An O atom (bonded to 2 In and 1 Ga at 1.80 to 2.15 Å) (the higher in coupling of 2 such) in amorphous mixed oxide of indium, gallium and zinc in the atomic proportions 2:1:1 (defect-free, melt-quenched sample 3) was studied in r²SCAN with semicore states (remark: such values missed their lab check; a learned potential made the glass), where its ¹⁷O NMR quadrupolar coupling parameter C_Q equals 5.62 MHz.
Within HSE06 on r²SCAN geometries, an O atom (bonded to 1 Ga and 2 Zn; 3.43 Å from the defect) at interstitial H (charge -1; as a hydroxyl; nearest metals Zn at 2.3 Å, Zn at 2.5 Å, Zn at 2.6 Å, In at 2.9 Å and Zn at 2.9 Å) in amorphous mixed oxide of indium, gallium and zinc in the atomic proportions 1:1:2 (remark: such values missed their lab check; a learned potential made the glass; it may ionize in a larger cell; metals trap two of the electrons, and in HSE06 such forms are almost never as stable as charge +1; includes a lasting rearrangement of the glass) is found to have a ¹⁷O NMR quadrupolar coupling parameter C_Q of 4.87 MHz.
Within HSE06 on r²SCAN geometries, an O atom (bonded to 4 Zn; 2.62 Å from the defect) at an O vacancy (charge 0; the missing O was bonded to 1 In, 1 Ga and 2 Zn; nearest metals Ga at 1.7 Å, In at 1.8 Å, Zn at 1.9 Å, Zn at 2.8 Å and Zn at 2.9 Å) in amorphous mixed oxide of indium, gallium and zinc in the atomic proportions 5:1:6 (remark: such values missed their lab check; a learned potential made the glass) is found to have a ¹⁷O NMR quadrupolar coupling parameter C_Q of -2.36 MHz.
An O atom (bonded to 2 In, 1 Ga and 1 Zn; to 2 In and 1 Zn without the defect; 2.59 Å from the defect) at interstitial H (charge -1; as H on metal; nearest metals In at 1.8 Å, In at 1.9 Å, Ga at 3.1 Å, Ga at 3.2 Å and Zn at 3.4 Å) in amorphous InGaZnO4 was studied in HSE06 on r²SCAN geometries (remark: such values missed their lab check; a learned potential made the glass; usually not the lowest form at this charge; includes a lasting rearrangement of the glass), where its ¹⁷O NMR quadrupolar coupling parameter C_Q equals 2.01 MHz.
An O atom (bonded to 1 Ga and 3 Zn; to 1 Ga and 2 Zn without the defect; 3.05 Å from the defect) at interstitial H (charge -1; as H on metal; nearest metals Zn at 1.6 Å, Zn at 1.7 Å, Zn at 2.9 Å, Ga at 3.0 Å and Zn at 3.2 Å) in non-crystalline Ga-Zn oxide of metal composition Ga:Zn = 1:2 was studied in HSE06 on r²SCAN geometries (remark: such values missed their lab check; a learned potential made the glass; usually not the lowest form at this charge), where its ¹⁷O NMR quadrupolar coupling parameter C_Q equals 3.12 MHz.
Within LAK on r²SCAN geometries, an O atom (bonded to 2 In and 1 Ga; 3.82 Å from the defect) at interstitial H (charge -1; as a hydroxyl; nearest metals Ga at 2.4 Å, In at 2.6 Å, In at 2.6 Å, Ga at 2.8 Å and In at 2.9 Å) in non-crystalline In-Ga oxide of metal composition In:Ga = 2:1 (remark: such values missed their lab check; a learned potential made the glass; metals trap two of the electrons, and in HSE06 such forms are almost never as stable as charge +1) is found to have a ¹⁷O NMR quadrupolar coupling parameter C_Q of 4.10 MHz.
An O atom (bonded to 2 In and 1 Ga at 1.85 to 2.22 Å) in amorphous mixed oxide of indium, gallium and zinc in the atomic proportions 1:3:2 (defect-free, melt-quenched sample 1) was studied in LAK on r²SCAN geometries (remark: such values missed their lab check; a learned potential made the glass), where its ¹⁷O NMR quadrupolar coupling parameter C_Q equals 4.75 MHz.
An O atom (bonded to 2 In and 2 Zn at 2.08 to 2.12 Å) in non-crystalline In-Zn oxide of metal composition In:Zn = 1:3 (defect-free, melt-quenched sample 2) was studied in HSE06 on r²SCAN geometries (remark: such values missed their lab check; a learned potential made the glass), where its ¹⁷O NMR quadrupolar coupling parameter C_Q equals 3.58 MHz.